Simulation summary

amorphous oxide with a metal composition of In:Ga:Zn = 1:3:6, O atom (bonded to 1 In and 3 Zn; 3.81 Å from the defect) at an O vacancy holding two H (charge +2; as one H on metal and a hydroxyl; the missing O was bonded to 1 In, 1 Ga and 2 Zn; nearest metals Ga at 1.9 Å, Zn at 2.0 Å, Zn at 2.2 Å, In at 3.1 Å and Ga at 3.5 Å); LAK on r²SCAN geometries (remark: such values missed their lab check; a learned potential made the glass); quadrupole coupling C_Q of ¹⁷O -2.43 MHz
I adsorbed atomically on IrSi(011) with Si termination (axes b < a < c); rev-vdW-DF2 (remark: this method missed its lab check); adsorption energy (negative if bound) -2.56 eV; formation energy (against HI(g) and H2(g)) -1.43 eV
methyl-terminated amorphous SiO2 with residual OH (2.8 Si-CH3 and 1.4 OH per nm²), a model of SiOCH, reaction EtOH → OEt* + H* (by O-H scission, opening one of the surface's Si-O bonds; EtOH = ethanol), 1.45 nm² cell; r²SCAN+rVV10 (remark: one patch of a glass that a learned potential made; the slab may have a lower form); length of the new H-O bond in the product 0.97 Å; length of the new O-Si bond in the product 1.61 Å
aqueous equilibrium [Fe(CN)5(H2O)]²⁻ + CN⁻ ⇌ [Fe(CN)6]³⁻ + H2O, ligand, in any protonation state: cyanide; r²SCAN-D4/SMD//B3LYP-D4 with no outer waters (remark: the same calculation in ωB97M-V/SMD missed its lab check; the method's mean absolute error on like measurements is 8.8 log units; a species' energy may be somewhat high, as it was relaxed in another filling of its open shell); log10 of the binding constant at 25 °C 14.3
amorphous SiBCN with 8% H (modelled as Si28B24N54C8H10), reaction B-N + HF → B-F + H-N of one molecule with one B-N bond, at one 1.43 Å bond picked as typical, with the attacked B bonded to 3 N, and the leaving N to 3 B at angles of 111° and 123° to the bond, with the molecule beside it, before it reacts; r²SCAN+rVV10 (remark: the glass is a bond-switching model); Bader charge of the attacked B 2.26 e; Bader charge of the leaving N -2.26 e; Bader charge of the molecule's F -0.81 e; Bader charge of the transferred H 0.71 e
hydroxylated alpha-Al2O3 (0001) surface with 15.3 bridging OH groups per square nanometre, reaction Ru(chd)(CO)3 → Ru(chd)(CO)2* + CO (neutral ligand's displacement; chd = 1,3-cyclohexadiene), 1.37 nm² cell; r²SCAN+rVV10; zero-point correction to the adsorption energy before reaction 0.00 eV; zero-point correction to the reaction energy (from the separated reactants to the separated products) -0.09 eV
the gas-phase reaction As(OEt)3 → As(OH)(OEt)2 + C2H4; ωB97M(2)//PBE0-D3(BJ) (remark: not checked against measurements); activation enthalpy at 298 K (one step) 248.0 kJ/mol
clean (110) surface of Mo, reaction C5H5* → C5H4* + H* (ligand's decomposition on a metal; following CpH → C5H5* + H), 1.12 nm² cell; RPBE//r²SCAN+rVV10 (remark: not checked against measurements); reaction energy 0.03 eV; reaction energy (to the product, at the best site found) -0.22 eV
amorphous oxide with a metal composition of In:Ga:Zn = 2:1:1, In atom (with a share of the trapped electrons; neighbours O at 2.08, 2.17, 2.18 and 2.22 Å; nearest metal Zn at 2.65 Å; 1.86 Å from the defect) at an O vacancy (charge 0; the missing O was bonded to 3 In and 1 Zn; nearest metals Zn at 1.8 Å, In at 1.9 Å, In at 2.1 Å, In at 2.2 Å and In at 3.6 Å); HSE06 on r²SCAN geometries (remark: such values missed their lab check, which had only other elements; a learned potential made the glass; includes a lasting rearrangement of the glass); quadrupole coupling C_Q of ¹¹⁵In -215 MHz; field-gradient asymmetry η 0.72
AB-type thermal ALD process (A = [RhCl(CO)2]2, B = Si2H6) for RhSi on Si-terminated RhSi(011) in the MnP structure (lattice constants b < a < c), doses: 10 Pa for 2 s then 100 Pa for 10 s, with 5 s purges; a mean-field microkinetic model on r²SCAN+rVV10//rev-vdW-DF2 (worse than guessing on published processes) (remark: this model missed its lab check; growth from the precursor alone may be false; the model has no sink for the precursor's carbon, so any that stays limits growth; some by-products' volatility is assumed; saturation is unsure, as dense layers rebuild the surface; a dose's limit may be the assumed depth at some temperatures); lowest temperature of the ALD window (scanned from 50 to 400 °C) 225 °C
a-Si3N4 with 4.3 NH2/nm² and 4.3 NH/nm², reaction CH3O3S* + H* → MeSO3H at a full inhibitor layer of methanesulfonic acid (bound by MeSO3H + NH2* → CH3SO3* + NH3; 3.4 per nm²), 1.16 nm² cell; ωB97M-V//r²SCAN+rVV10 (remark: r2SCAN+rVV10 missed its lab check on layers' densities and losses; its edge-sharing tetrahedra may be unusually reactive; one patch of a glass that a learned potential made; the slab has a lower form); reaction energy (to the adsorbed products) 3.24 eV; reaction energy (to the separated products) 4.44 eV; desorption energy of the gaseous product 1.20 eV
intermediate of the proton-transfer (protolysis) reaction SiH3N(CH3)2 + HI → SiH3I + HN(CH3)2 in the gas phase, singlet, whose only reacting bonds are the old Si-N and the new H-N; r²SCAN-D4//ωB97X-D3(BJ) (remark: not checked against measurements); enthalpy at 298 K relative to the separated reactants -41.8 kJ/mol
a free-standing (100) film of 7 cation layers cut from tetragonal (P42/nmc) ZrO2, indexed on a 3.6 × 3.6 × 5.2 Å cell, bare; HSE06 on r²SCAN+rVV10 geometries (remark: this method missed its lab check; the k-mesh can miss a band edge); ionisation energy (from the bulk band edge, mean of both faces) 6.78 eV
Pt5P2 (No. 15), r2SCAN structure, axes b < c < a; r²SCAN+SOC + Boltzmann transport with a constant mean free path (remark: not checked against measurements); transverse orbital magnetoresistance Δρ/ρ (averaged over three axes, with field times mean free path at 100 T nm) 3.5 %; transverse orbital magnetoresistance Δρ/ρ (averaged over three axes, with field times mean free path at 1000 T nm) 89 %; longitudinal orbital magnetoresistance Δρ/ρ (averaged over three axes, with field times mean free path at 100 T nm) 1.5 %; longitudinal orbital magnetoresistance Δρ/ρ (averaged over three axes, with field times mean free path at 1000 T nm) 32 %
a free-standing (111) film of 5 cation layers cut from polar orthorhombic (Pca21) Hf0.5Zr0.5O2, polar axis c, Hf and Zr in alternate planes, with 1 × (3 O replaced by 2 N) on each face per 45 Å² cell; one-shot HSE06 on r²SCAN+rVV10 orbitals and geometries (remark: this method missed its lab check; the k-mesh can miss a band edge); ionisation energy (from the bulk band edge, polarization's positive face) 6.66 eV; ionisation energy (from the bulk band edge, polarization's negative face) 7.95 eV
oxygen vacancy near the interface of a HfO2/SiO2 bilayer on (001)-oriented Si0.75Ge0.25 strained to the lattice parameter of Si, 0.7 Å into the amorphous SiO2 from interface 1, the upper (001) face of Si0.75Ge0.25 against SiO2, total charge 0, reaction: Si-Si + H2 → Si-H + H-Si; HSE06 (remark: one path at one site in one model; the reactants have a lower arrangement; not checked against measurements); forward barrier 1.19 eV; reaction energy (final less initial state) -1.21 eV
SiCl2 adsorbed on the clean Ru(0001) surface, coverage 0.99 per nm², intact; r²SCAN+rVV10 (remark: at best metastable, as a reacted form is lower in r2SCAN+rVV10); shortest bond from adsorbate Si to surface Ru 2.34 Å; shortest bond from adsorbate Cl to surface Ru 2.50 Å; largest change in Si-Cl bond length on adsorption 0.136 Å
pristine NiSi(010) in the Pnma setting with b as the smallest lattice parameter, surface Ni atom (bonded to 4 Si, and to Mo of the adsorbate; 0.1 Å below the adsorbate-free surface's top heavy atom) beside reacted MoF6 (split into F4Mo (on Ni and Si) and 2 × F (on Si)), coverage 0.89 per nm²; RPBE ΔSCF on r²SCAN+rVV10 geometries (remark: its lab check passed, but had no case like this; the thin slab distorts; the surface is metastable, as it has a lower form; other products may be lower); core-level Ni 2p3/2 binding-energy shift (relative to the substrate's own line) -0.83 eV
3C-silicon carbide (No. 216), Mo dopant on a Si site, charge +2; HSE06 (remark: from a small supercell, whose images affect the defect strongly); distance from Mo to C (the 4 nearest C) 1.94 Å; stretching force constant between Mo and C (the 4 nearest C) 16.9 eV/Å²
bare NiAl(110), C atom (bonded to 3 H and N; C-N 1.44 Å) of intact adsorbed Al(NMe2)3, coverage 1.08 per nm²; RPBE ΔSCF on r²SCAN+rVV10 geometries (remark: its lab check passed, but had no case like this; the hole is probably overscreened in this small cell); core-level C 1s binding energy (from the Fermi level, calibrated to one measured line) 285.05 eV
Al(acac)* → Al* + acac* on the Ni(111) surface, acac: acetylacetonate; harmonic transition-state theory on rev-vdW-DF2 (remark: this method missed its lab check on barriers); log10 of the forward rate constant in s⁻¹ (200 °C) -5.8; log10 of the forward rate constant in s⁻¹ (300 °C) -2.8; log10 of the forward rate constant in s⁻¹ (400 °C) -0.7; log10 of the backward rate constant in s⁻¹ (300 °C, per site at unit coverages) 11.1
amorphous oxide with a metal composition of In:Ga:Zn = 2:1:2, In atom (bonded to 6 O; 2.61 Å from the defect) at an O vacancy (charge 0; the missing O was bonded to 2 In and 2 Zn; nearest metals Zn at 1.6 Å, Zn at 1.7 Å, In at 1.9 Å, In at 2.6 Å and Ga at 3.4 Å); r2SCAN (remark: such values missed their lab check, which had only other elements; a learned potential made the glass); quadrupole coupling C_Q of ¹¹⁵In -234 MHz; field-gradient asymmetry η 0.88
HNEt2 adsorbed on hydroxylated anatase TiO2(001), with 4.7 terminal OH per nm², coverage 0.78 per nm², intact; RPBE-D3//r²SCAN+rVV10 (remark: not checked against measurements; the real surface's reconstruction is left out; at best metastable, as a reacted form is lower in r2SCAN+rVV10); adsorption energy (negative if bound) -1.10 eV
hafnium (No. 194), neutral single vacancy; PBEsol on rescaled r²SCAN geometries (remark: not checked against measurements); defect formation energy 2.36 eV [expt.: Hf (α (hcp), P63/mmc): vacancy formation energy 2.45 eV]